DFT results

We ran r2SCAN on ordered In0.25Ga0.75 (space group Pmmn, no. 59) and found that its calculated density is 6.52 g cm⁻³, its E_coh per atom is 2.65 eV per atom and its density of states at the Fermi energy is 0.38 per eV per atom.
When ZnVO3 (space group Cmcm, no. 63) is calculated with PBE+U (remark: the magnetic order is undecided), the total magnetic moment per atom is 0.20 Bohr magnetons per atom.
When Ca2B2O5 (space group P-1, no. 2) is calculated with HSE06, the calculated minimum direct energy gap is 6.50 eV.
When EuAgP (space group P63/mmc) is calculated with PBE, the largest atomic magnetic moment is 6.81 μ_B, the μ_0M is 1.22 T, the spin polarization ratio at the Fermi energy (absolute value) is 100 % and the energy of the lowest non-ferromagnetic order relative to the ferromagnetic state is 12 meV per magnetic atom.
When half-Heusler YAuSn is calculated with r2SCAN, the formation energy is -0.96 eV per atom.
When CsNO2 (space group P3121, no. 152) is calculated with r2SCAN+rVV10, the bulk modulus B is 19 GPa.
When TbCoH3 (space group Pm-3m, no. 221) is calculated with PBE, the bulk modulus B is 127 GPa.
When Gd(TeO3)F (space group P21/m, no. 11) is calculated with r2SCAN, the mean atomic volume is 18.4 Å^3/atom.